r2SCAN predicts that O_{i} in Ca2Pd9As3 [C2/c] has a binding energy E_b of one inserted O atom of 1.48 eV, a relaxation volume Ω_rel of an interstitial oxygen atom of 9.3 Å3 and a M_tot(host cell + one O atom) − M_tot(host cell) of 0.00 Bohr magnetons.